Calculated properties

ordered Mg₀.₅Cd₀.₅Te (P4̄m2), neutral Teᵢ, supercell size: 32 atoms by r2SCAN => largest atomic shift in the host crystal 1.398 angstrom
rutile SnO2 (P42/mnm), neutral H interstitial, under +3% of biaxial strain in the (001) plane, 24-atom cell by LDA => largest atomic shift in the host crystal 0.357 angstrom
Ti₂BaSb₂S (P4/mmm), neutral V(Ti), supercell size: 24 atoms by PBEsol => largest atomic shift in the host crystal 0.074 angstrom
delta-MoN (P6₃mc), neutral Oᵢ, supercell size: 32 atoms by PBEsol => largest atomic shift in the host crystal 0.409 angstrom